Compound  Space group  Case  Theory  Remark  Defect formation energy [eV]
RhPtCu6  No. 187  neutral Rh-on-Cu antisite defect (Rh_Cu) (site 1 of 2), relative to the pure elements, supercell of 24 atoms  PET-MAD-S 1.6 (machine-learned potential)  -  0.33
ordered Hf0.6Zr0.4Se2  No. 164  neutral missing Zr atom (V_Zr), relative to the pure elements, supercell of 45 atoms  PBE+D3(BJ)  -  7.45
SnSi2  P3m1  neutral Sn vacancy (site 2 of 4), 36-atom cell, Sn-rich  rSCAN  doubtful: it includes the strain energy of another functional's geometry  2.79
4Hb-TaSe2  P63/mmc  neutral Ta vacancy (site 2 of 2), 36-atom cell, Se-rich  PET-OMat-S (machine-learned potential)  doubtful: it includes the strain energy of another functional's geometry  1.59
FeNiB2  No. 119  neutral missing Fe atom (V_Fe), relative to the pure elements, supercell of 32 atoms  PBEsol  -  1.88
ordered Zr0.5Hf0.5O2  No. 115  neutral missing Zr atom (V_Zr), relative to the pure elements, supercell of 24 atoms  SevenNet-0+D3(BJ) (machine-learned potential)  -  15.78
GaAlP2  Cm  neutral Al vacancy (site 3 of 3), 36-atom cell, from the pure elements  PET-OMat-S (machine-learned potential)  -  4.92
Hf2TiVO8  No. 1  neutral missing O atom (Va_O) (next to 2 Hf and 1 V), relative to the pure elements, supercell of 36 atoms  PBEsol  doubtful: it relaxed to a cell whose proportions differ from the given one's by over 8%  5.56
Ga7PAs4Sb2  No. 8  neutral Sb-on-As antisite defect (Sb_As) (site 2 of 4), relative to the pure elements, supercell of 42 atoms  PBEsol  -  0.46
Sc2In2AlN5  No. 12  neutral missing In atom (V_In), relative to the pure elements, supercell of 30 atoms  PET-OMat-S (machine-learned potential)  -  3.73
Li2ReCl6  -  neutral missing Li atom (V_Li) in a sheet, relative to the pure elements, supercell of 36 atoms  PBE  -  3.32
Ta2NbWC4  No. 156  neutral missing Ta atom (V_Ta) (site 1 of 2), relative to the pure elements, supercell of 32 atoms  PBEsol  -  5.35
NiAl4  C2/m  neutral Al-on-Ni antisite, 30-atom cell, Ni-rich  PBEsol  doubtful  1.28
TiNb3Al2C2  No. 156  neutral missing Nb atom (V_Nb) (site 2 of 3), relative to the pure elements, supercell of 32 atoms  r2SCAN  doubtful: it includes the strain energy of another functional's geometry  4.50
Nb  -  neutral C in an interstitial position (C_i), relative to the pure elements, supercell of 32 atoms  PBE  doubtful: it includes the strain energy of another functional's geometry  -0.69
Mo2S2SeTe  P3m1  neutral S-on-Se antisite, under -3% of biaxial strain in the (0001) plane, 24-atom cell, from the pure elements  r2SCAN+rVV10  doubtful: it includes the strain energy of another functional's geometry  -0.59